DFT results

Al$_{2}$Co (P4/mmm) by SCAN+rVV10 (remark: doubtful: it includes the strain energy of another functional's geometry) → energy of formation -0.42 eV per atom